Simulation summary

HSE06 run on Ca2PbS3 (space group Cmcm), carriers: both (remark: or more) finished: HSE06 conduction-band effective mass in the heavy-mass direction = 50 m_e, m_h* in the heaviest direction (HSE06) = 50 m_e